r2SCAN+rVV10 gives CuMnO2 (C2/m) a shear modulus G of 45 GPa and a tensile modulus of 122 GPa.
r²SCAN gives ScCoAsO (P4/nmm) a shear modulus G of 46 GPa and a tensile modulus of 122 GPa.
r2SCAN+rVV10 gives BaCaCl4 (P2/c) a shear modulus G of 13 GPa and a tensile modulus of 33 GPa.
r²SCAN predicts that MnCo3B4 (Pm) has a shear modulus G of 142 GPa and a tensile modulus of 363 GPa.
r2SCAN+D4 predicts that Bi4Te3S3 (R3m) has a shear modulus G of 18 GPa and a tensile modulus of 45 GPa.
r²SCAN gives V5Mn6Ga (Immm) (without spin polarization) a shear modulus G of 116 GPa and a tensile modulus of 301 GPa.
r2SCAN+rVV10 gives GaZr4N3 (P63/mmc) a shear modulus G of 122 GPa and a tensile modulus of 304 GPa.
r2SCAN+U gives Co2GeO4 (Fd-3m) a shear modulus G of 78 GPa and a tensile modulus of 206 GPa.
r²SCAN predicts that NiOs (P4/mmm) has a shear modulus G of 142 GPa and a tensile modulus of 371 GPa.
r²SCAN predicts that Ge5Te6 (C2/m) has a shear modulus G of 17 GPa and a tensile modulus of 42 GPa.
r2SCAN+rVV10 gives CdIn4Sb4Se (Cm) a shear modulus G of 20 GPa and a tensile modulus of 54 GPa.
r2SCAN+U predicts that Mn13Fe11O32 (P-1) has a shear modulus G of 57 GPa and a tensile modulus of 153 GPa.